Q: What does HSE06@PBE give for the (0 0 1) monoclinic silver(I) carbonate surface (slab thickness = 14.8 Å)?
A: The electron affinity is 5.26 eV.

Task: estimate the HSE03 result for a freestanding sheet of Al4InGaSe6 (remark: doubtful).
Answer: electron affinity 3.72 eV

Q: What does HSE06@PBE give for the (11-20) Cd2MgS3 surface [P3m1, #156] (slab thickness = 6.1 Å)?
A: The electron affinity is 3.52 eV.

Task: estimate the PBE result for the (001) surface of rock-salt CsCl [Fm-3m] (3.4 Å film).
Answer: electron affinity 1.27 eV

Q: What does PBE give for the (1 0 0) Si2CN4 surface [Aea2, #41] (slab thickness = 8.3 Å)?
A: The electron affinity is 2.87 eV.

Task: estimate the PBE result for the (11-20) surface of Hg4ZnS5 [R3m] (8.3 Å film).
Answer: electron affinity 4.79 eV

Task: estimate the HSE06@PBE result for the (0 1 0) GaAl2N3 surface [Imm2, #44] (slab thickness = 14.1 Å).
Answer: electron affinity 2.95 eV

Task: estimate the PBEsol result for the (110) surface of NaSi2N3 [Cmc21] (9.5 Å film).
Answer: electron affinity 1.40 eV

Q: What does PBEsol give for a (1 1 0) slab of KH (potassium hydride) [Fm-3m, #225] (slab thickness = 15.9 Å)?
A: The electron affinity is 0.82 eV.

Task: estimate the HSE06@PBE result for the (1 0 0) HInO2 surface [Pmn21, #31] (slab thickness = 13.3 Å).
Answer: electron affinity 4.70 eV

Q: What does WC give for the (1 1 0) chalcopyrite BeSiAs2 surface [I-42d, #122] (slab thickness = 11.3 Å)?
A: The electron affinity is 4.76 eV.

Q: What does LDA give for a sheet of SnPtS4 [C2/m] (4 layers)?
A: The electron affinity is 5.44 eV.

Task: estimate the TPSS result for a (1 0 0) slab of ThOS (thorium oxysulfide) [P4/nmm, #129] (slab thickness = 9.8 Å).
Answer: electron affinity 2.91 eV

Task: estimate the PBE result for the (11-20) surface of TiSiC2 [R3m] (4.8 Å film).
Answer: electron affinity 4.06 eV

Task: estimate the PBE result for a freestanding sheet of 2H-tungsten telluride (1 layer thick).
Answer: electron affinity 3.54 eV

Q: What does HSEsol give for the (11-20) ordered AlP0.5As0.5 surface [R3m, #160] (slab thickness = 9.9 Å)?
A: The electron affinity is 4.48 eV.

Q: What does PBE+D3(BJ) give for a sheet of BiSbSe2Te [R3m] (3 layers)?
A: The electron affinity is 4.75 eV.

As measured, ZnGeP2 (I-42d) has an electron affinity of 3.58 eV.
Task: estimate the PBE result for the (1 1 0) chalcopyrite ZGP surface [I-42d, #122] (slab thickness = 7.7 Å).
Answer: electron affinity 4.62 eV

Q: What does r2SCAN give for the (1 0 0) ordered Ga0.8Al0.2As surface [Imm2, #44] (slab thickness = 8.1 Å)?
A: The electron affinity is 3.94 eV.

Q: What does PBEsol give for the (11-20) ordered In0.5Ga0.5As surface [P3m1, #156] (slab thickness = 8.3 Å)?
A: The electron affinity is 3.91 eV.

Task: estimate the PBE+D3 result for a slab cut parallel to the (110) plane of ZnSe (zinc(II) selenide) (~12 Å thick).
Answer: electron affinity 3.81 eV

In experiments on In2O3 (Ia-3), the electron affinity is 4.5 eV.
Q: What does PBEsol give for the (0 1 0) Rh2O3(II)-type indium(III) oxide surface (slab thickness = 8.3 Å)?
A: The electron affinity is 6.01 eV.

Task: estimate the PBEsol result for a freestanding sheet of BiSbI6.
Answer: electron affinity 3.93 eV

When GaSe (phase not stated) is measured, the electron affinity is 3.35 eV.
Q: What does PBE0@PBE give for a sheet of γ-GaSe [R3m] (1 layer)?
A: The electron affinity is 3.04 eV.